Simulation summary

With r2SCAN+rVV10, we obtain for hexagonal Zr₆MnTe₂ [P6̄2m, No. 189] a net magnetization of 0.25 μB/atom.
With HSE06, we obtain for RbAlO2 [Fd-3m] a net magnetization of 0.00 μB/atom.